DFT results

According to r²SCAN, NaLi2TlTe3 (P4/mmm) (remark: doubtful: the cell and its end members may not have kept one structure) has an energy of mixing from Li3TlTe3 and Na3TlTe3 in the Pm-3m structure of 3.405 meV/atom.